Calculated properties

Task: estimate the LDA result for the (100) surface plane of Pb6S3Se2Te (C2/m) (19.2 Å slab).
Answer: ionization energy 4.59 eV

Q: What does HSE06@PBE give for the (11-20) surface plane of alpha-germanium(II) telluride (12.5 Å slab)?
A: The theoretical min. direct gap is 1.022 eV.

Q: What does PBE give for the (11-20) surface plane of SrBaF4 (R-3m) (8.6 Å slab)?
A: The average nearest-neighbour interatomic distance is 2.502 angstrom, the separation of the film's two opposite outermost atomic planes is 6.474 angstrom and the closest atom–atom distance is 2.422 angstrom.

Q: What does LDA give for the point defect Sb(Pb) in rock-salt lead monotelluride (substituted fraction x = 1/16) (remark: doubtful)?
A: The ΔE_sub is 0.96 eV.